compound & space group & case & functional & remark & result \\
\hline
InP & - & Zr_In–V_In pair, minimum-energy geometry along the jump path & r2SCAN & this method missed its lab check & lowest principal value of the elastic dipole tensor for q = -2, EF = E_VBM (positive = expansive) -8.2 eV; median eigenvalue of Pij for q = -2 and EF = Ev (positive = lattice expansion) -7.3 eV; largest principal elastic dipole component, q = -2, Fermi level referenced to and set at the VBM (positive sign for lattice dilation) -6.7 eV \\
interstitial O near the interface of amorphous La2O3 on amorphous SiO2 & - & 1.8 Å into the amorphous La2O3 from interface 1, bonded to 4 La at charge +2, bonded to 4 La at charge -2, Fermi level at the VBM of amorphous La2O3, against O2 molecules & HSE06 & one site in one model; the defect moves or rebonds away from this site; not converged with the cell's size; its depth differs with its charge; not checked against measurements & defect formation energy in charge state +2 -3.07 eV \\
β-Si3N4(0001) with respective NH2 and NH surface densities of 6.0 and 6.0 nm⁻² & - & reaction N-WF3(NH2)2* + NH3 → N-WF2(NH2)3* + HF (co-reactant's ligand exchange; following N-H* + WF6 → N-WF5* + HF and then N-WF5* + NH3 → N-WF4(NH2)* + HF and then N-WF4(NH2)* + NH3 → N-WF3(NH2)2* + HF; the grafted W is bonded to one N of the surface; one surface proton has also moved), 1.50 nm² surface cell & transition-state theory on r2SCAN+rVV10 & this method missed its lab check on barriers; a higher saddle may lie on the way; the products lie above the transition state & log10(r/s⁻¹) per free site from the gas at 1 Torr and 100 °C -3.5; log10(r/s⁻¹) per free site from the gas at 1 Torr and 200 °C -2.1; log10(r/s⁻¹) per free site from the gas at 1 Torr and 300 °C -1.2; log10(r/s⁻¹) per free site from the gas at 1 Torr and 400 °C -0.5 \\
a-C:H with 36 at.% H (modeled as C96H54) & - & reaction C=C + HBr → C(Br)-CH of one molecule with one C=C bond, lowest value found among bonds of this type & r2SCAN+rVV10 & this method missed its lab check on reaction energies; the glass is a bond-switching model & net reaction energy E_rxn (reference: molecule in vacuum and empty glass matrix, negative values favorable) -1.81 eV \\
SiH3CH3* → CH3* + SiH3* on the Co/Si-terminated CoSi(100) surface with 20.5 preadsorbed Co atoms/nm² & - & 1.17 nm² surface supercell & harmonic transition-state theory on r2SCAN+rVV10//rev-vdW-DF2 & the same calculation in rev-vdW-DF2 missed its lab check on clean surfaces' barriers; the energy of spin polarization is rev-vdW-DF2's; the path may rise further; only an estimate, as no saddle converged; the slab's lower magnetic state isn't used; further bonds break past the saddle & log10 of the reactive sticking probability at 300 °C 0.0 \\
inward diffusion of P at the Si/Ti-terminated Ti5Si3(0001) surface & - & 2.1 P atoms/nm², from its most stable site up to 2.15 Å deep to that 2.15 to 4.3 Å deep & rev-vdW-DF2 + harmonic transition-state theory & not checked against measurements & decimal logarithm of the rate constant k in reciprocal seconds at 200 °C -23.3; decimal logarithm of the rate constant k in reciprocal seconds at 300 °C -17.0; decimal logarithm of the rate constant k in reciprocal seconds at 400 °C -12.5 \\
the reaction H2O* → OH* + H* on Ru(0001) precovered with 1.3 hfac per nm² & - & 1.59 nm² cell, hfac: hexafluoroacetylacetonate & r2SCAN+rVV10//rev-vdW-DF2 & the same calculation in rev-vdW-DF2 missed its lab check on clean surfaces' barriers; the barrier may be too high, as the path starts above the reactants' lowest state; the clean surface's cell may differ in width & change in apparent activation energy relative to the clean surface, both measured from the gas phase -0.02 eV \\
amorphous Ga-Zn oxide (Ga:Zn = 1:2) & - & Ga atom (bonded to 4 O; 3.92 Å from the defect) at an O vacancy with one H 2.6 Å away (charge -1; as H on metal; the missing O was bonded to 4 Zn; the metals nearest to the vacant site are Zn at 1.5 Å, Zn at 1.6 Å, Zn at 1.8 Å, Zn at 2.1 Å and Zn at 3.5 Å) & r2SCAN & such values missed their lab check; a learned potential made the glass; metals trap two of the electrons, and in HSE06 such forms are almost never as stable as charge +1; the sign means little, as η is near 1 & ⁷¹Ga NMR quadrupolar coupling parameter C_Q 13.0 MHz; EFG asymmetry parameter η 0.91 \\
OH-terminated α-cristobalite SiO2(101) bearing 4.9 single Si–OH groups per square nanometer & - & Fe atom (in FeHS; bonded to S, and to 2 O of the surface) of the adsorbed product of the step O-Fe(C5H5)* + H2S → O-Fe(SH)* + CpH (earlier: FeCp2 binds at O-H and loses Cp as CpH), adsorption density 0.61 nm⁻² & HSE06 ΔSCF on r2SCAN+rVV10 geometries & its lab check passed, but had no case like this; its calibration, in a metal, may not carry over; the product may have lower forms; less sure, as electrons probably drifted into a level that the hole pulls down; about the mean of a spin-split line; functionals disagree widely; less sure for a transition metal in a compound & Fe 2p3/2 core-level binding energy (CLBE, from the surface's pre-adsorption vacuum level, aligned to one measured peak) 716.46 eV \\
B1 PbSe & - & Er on Pb's site, with chemical potentials relative to the elements of 0 eV for Er and 0 eV for Pb & r2SCAN+rVV10 with HSE06 band edges & the guest's 4f shell is frozen; not checked against measurements & formation energy in the +1 charge state with the Fermi level at the valence band maximum -3.98 eV; formation energy (EF = Eg/2) -3.62 eV \\
m-HfO2 & - & S_O–Ta_Hf pair, charge -1, spin 1, on the O site with 3 Hf at a mean 2.08 Å, about C1 symmetry, nucleus: O with 3 Hf at 2.12 to 2.24 Å and 1 Ta at 2.16 Å, 2.16 Å from the atom with the most spin & r2SCAN on HSE06 geometries & in a test radical the isotropic part was over 25% off the all-electron value & isotropic ¹⁷O hyperfine constant A_iso -3.24 MHz; axial component of the ¹⁷O hyperfine tensor, (A∥ − A_iso)/2 -2.56 MHz \\
CuInP2S6-type monolayer of AgSbP2S6 & - & relaxed from a polar initial structure & r2SCAN & not checked against measurements; it has no polar well & lattice parameter a 6.348 Å; geometric thickness (between the outermost planes of atomic centers) 3.40 Å; electrostatic potential offset of the upper vacuum from the lower vacuum 0.002 V \\
one He atom on free-standing monolayer 1H-MoS2 with a hole of one ring (three Mo and three S columns) & - & - & r2SCAN+rVV10 & the empty sheet may be in a higher spin state & ZPE correction to the energy of the transition state for passing through, relative to the free gas 0.018 eV \\
amorphous InGaZnO4 & - & Zn atom (bonded to 4 O; 2.58 Å from the defect) at an O vacancy with one H 2.3 Å away (charge -1; as H on metal; the missing O was bonded to 3 In and 1 Ga; the metals nearest to the vacant site are In at 1.9 Å, In at 1.9 Å, Ga at 2.1 Å, In at 2.6 Å and Ga at 3.6 Å) & HSE06 on r2SCAN geometries & such values missed their lab check; a learned potential made the glass; it may ionize in a larger cell; metals trap two of the electrons, and in HSE06 such forms are almost never as stable as charge +1 & ⁶⁷Zn quadrupolar coupling constant C_Q 30.7 MHz \\
amorphous Si2N2O & - & reaction Si-O + CH3OH → Si-OCH3 + H-O of one molecule with one Si-O bond, at one 1.63 Å bond picked for a low transition state and for a low product, with the attacked Si bonded to 3 O and 1 N, and the leaving O to 2 Si at an angle of 120° to the bond & transition-state theory on r2SCAN+rVV10 & not checked against measurements; a learned potential made the glass; the attacked bond doesn't fully break; no tunnelling or back reaction & log10 of the frequency factor in s⁻¹ at 25 °C, zero-point term included 14.6; intrinsic rate constant at 400 °C with the molecule in place at the bond (log10 of the value in s⁻¹) 6.0; log10 per-bond rate (s⁻¹, equilibrated with 1 bar of gas, 400 °C) 0.6; log10 of the frequency factor in s⁻¹ at 400 °C, zero-point term included 13.7; intrinsic rate constant at 900 °C with the molecule in place at the bond (log10 of the value in s⁻¹) 9.0; log10 per-bond rate (s⁻¹, equilibrated with 1 bar of gas, 900 °C) 1.9 \\
single germanium atom substituted into the titanium lattice 4.5 Å beneath the (0001) face & - & - & r2SCAN+rVV10 on rescaled rev-vdW-DF2 geometries & the same calculation in rev-vdW-DF2 missed its lab check on pure metals; magnetic, but relaxed without spin & substitutional energy of Ge at the Ti site (μ_Ge and μ_Ti from the pure solids) -1.72 eV \\
bare bixbyite Y2O3(111) & - & recoil ejection of O from the surface, recoil of the topmost O atom (3 O-Y bonds to the surface) at 25° to the outward normal, random open azimuth, 1.94 nm² supercell at 0 K & HSE06 on r2SCAN geometries & not checked against measurements & neutral O removal energy at frozen geometry 9.27 eV \\
interfacial N dangling bond backed by two Si and one Al, with F added, in Si3N4 on the polar faces of Al0.25Ga0.75N & - & Al0.25Ga0.75N(0001) metal face/a-Si3N4 interface 1, 1.1 Å into the Si3N4 & HSE06 & one site in one model; the site was built around H, so may be tight; a lower structure may be missing; the passivant doesn't stay bonded at the defect; the defect moves or rebonds away from this site; not checked against measurements & energy required to remove the F atom to a free neutral atom at fixed defect charge -1 1.89 eV; binding energy with respect to free atomic fluorine for a mid-gap Fermi level in Al0.25Ga0.75N (positive means favourable) 1.89 eV; energy gain on capture of a neutral F atom from vacuum (Fermi level at the Al0.25Ga0.75N conduction-band minimum, positive if exothermic) 3.72 eV \\
bare (10-10) surface of GaN & - & ordered monolayer of the carboxylic acid C12H24O3 (R-COOH → RCOO* + H*, R = 11-hydroxyundecyl, H* on a surface anion), areal density 2.43 nm⁻², 2-molecule supercell & BEEF-vdW on rev-vdW-DF2 geometries & not checked against measurements & reaction energy per molecule relative to the uncoated surface and gas-phase molecules (negative = favorable) -3.84 eV \\
4H-SiC:Mg (P63mc, [Mg] = 1.3×10²¹ cm⁻³, 2.78% of Si sites) & - & periodically repeated neutral dopants, k site coordinated by 4 C, r2SCAN lattice constants of the pristine host, site symmetry 3m, no SOC & HSE06 on r2SCAN geometries & not checked against measurements; another form is close in energy, and other methods may prefer it & valence-band velocity renormalisation factor relative to the pristine band, unfolded, at one hole per dopant 0.85; Bloch character retained by the unfolded valence band at the energy to which one hole per dopant would empty it 70 %; Mg contribution to the valence band at the one-hole-per-dopant level 1.3 %; replaced-atom fraction of the undoped host valence band at the level that one hole per dopant would reach 0.8 % \\
amorphous In-Ga-Zn oxide (In:Ga:Zn = 1:1:4) & - & Ga atom (bonded to 4 O at 1.83 to 1.90 Å), defect-free, quenched sample 6 & HSE06 on r2SCAN geometries & such values missed their lab check; a learned potential made the glass & ⁷¹Ga NMR quadrupolar coupling parameter C_Q 11.8 MHz \\
polar orthorhombic (Pca21) HfO2 with Ba on 6.25% of the cation sites and compensating vacancies on 3.12% of the O sites & - & polar-phase (111) in-plane lattice, ε∥ = 0%, this phase in its lowest-energy epitaxial orientation, single quasirandom Hf30Ba2O62 supercell & r2SCAN+rVV10 & not checked against measurements & minimum pseudocubic lattice parameter 5.011 Å; bpc (apc ≤ bpc ≤ cpc) 5.101 Å; long-axis lattice parameter of the pseudocubic cell 5.280 Å \\
otherwise clean GaAs(111)A 2×2 surface & - & reaction AsH2C(CH3)3(g) + CH3* → AsHC(CH3)3* + CH4(g) (exchange with a surface group; the molecule's H atom bonds to the surface group's C atom, and the rest of the molecule stays on the surface) at a surface Ga atom, H on an adjacent As, 1.66 nm² surface cell & RPBE//r2SCAN+rVV10 & not checked against measurements & binding energy before reaction (negative if bound) -0.01 eV; ΔE_rxn from the separated reactants to the separated products -0.64 eV; energy of reaction from isolated reactants to adsorbed products, before any product desorbs -0.53 eV; E_des (product) -0.11 eV \\
aqueous oxidation of the Si-Si bond of SiH2-SiH2 in the ring SiH2(SiH2)4 (a cluster model of amorphous silicon) by peracetic acid & - & +3 explicit H2O, 1 M etchant, 1-step oxidation, alternative to the lowest route found & PBE0-D3(BJ)/SMD//B3LYP-D4 & this method missed its lab check & activation free energy at 25 °C (largest rise from the reactants or any earlier minimum) 97.3 kJ mol⁻¹ \\
bare 4H-SiC(11-20) & - & C atom (in C4H12NSi; bonded to 3 H and Si; one of 2 alike) of reacted SiMe3(NMe2) (split into C4H12NSi (on C and Si) and CH3 (on Si)), coverage 0.93 per nm² & HSE06 ΔSCF on r2SCAN+rVV10 geometries & its lab check passed, but had no case like this; other products may be lower & C 1s core-level binding energy (CLBE, from the surface's pre-adsorption vacuum level, aligned to one measured peak) 290.07 eV; carbon 1s core-electron binding energy shift (ΔCEBE) from the same level in the substrate 2.18 eV \\
O in fcc Rh (at the Σ5 (001) twist GB) & - & solute coverage 1.38 atoms/nm² & RPBE & the same calculation in r2SCAN missed its lab check & energy change on moving the solute from its most stable bulk Rh site to the most stable segregation site (negative if bound) -1.27 eV \\
Ce-doped Pca21 ZrO2, 12.5% of cation sites, with (100)-layered dopants occupying adjacent cation planes in sequence & - & unstrained Zr28Ce4O64 supercell & r2SCAN+rVV10 & - & mean static k value at fixed strain 27.7; static dielectric constant along the long a axis at fixed strain 23.2; ε22^S (static) 28.9; static dielectric tensor component ε33 at fixed strain, with 3 along the polar axis c 30.9 \\
β-Ga2O3 & C2/m & Mg on Ga's site next to N on O's site, charge +3, spin 1/2, on the O site with 3 Ga at a mean 1.91 Å and the Ga site with 6 O at a mean 2.00 Å, about C1 symmetry, nucleus: Ga with 6 O at 1.89 to 2.25 Å, 3.01 Å from the atom with the most spin & DD-PBE0 on HSE06 geometries & - & CQ(⁶⁹Ga) 23.3 MHz; spin-up minus spin-down electron count in the atom's Voronoi cell 0.001 electrons \\
subsurface F migration toward the (100) surface of Mo & - & F_sub → F_ads between lowest-energy sites, starting depth ≤ 2.15 Å, weakest-bound of 8 adatoms per cell (10.1 nm⁻²), the rest coadsorbed & rev-vdW-DF2 + harmonic transition-state theory & not checked against measurements; a lower route may have been missed; the saddle leads to a state with another adatom moved; almost no barrier, so only a formal rate & decimal logarithm of the rate constant k in reciprocal seconds at 200 °C 12.9; decimal logarithm of the rate constant k in reciprocal seconds at 300 °C 12.9; decimal logarithm of the rate constant k in reciprocal seconds at 400 °C 12.9 \\
ordered In0.5Al0.5P & P-4m2, tetragonal & Re_In & DD-RSH-CAM & a charge may not be stable & maximum stable charge state, q_max 2 e \\
single Si vacancy in the near-interface region of Al2O3 on (001)-oriented Si & - & on the Si side, 8.6 Å from interface 1 (Al2O3 on the top (001) face of Si), site with 4 Si nearest neighbors & HSE06 & one site in one model & net magnetic moment (spin only) in charge state +1 1 μB; shortest Si-Si distance across the vacancy in charge state +1 2.94 Å; max. Hirshfeld spin per atom (Si, q = +1) 0.47 μB \\
In-Ga-Zn oxide (amorphous, 1:3:6 metal atomic ratio) & - & O atom (neighbours Ga at 1.87 Å (which has 4 O), Zn at 1.99 Å (4 O), Zn at 2.02 Å (4 O), Zn at 2.26 Å (3 O); 3.45 Å from the defect) at an O vacancy (charge 0; the missing O was bonded to 4 Zn; nearest metals Zn at 1.6 Å, Zn at 1.8 Å, Zn at 1.8 Å, Zn at 2.9 Å and Zn at 3.1 Å) & r2SCAN ΔSCF & not checked against measurements; a learned potential made the glass & EB(O 1s) − ⟨EB(O 1s, defect-free film)⟩ -0.02 eV \\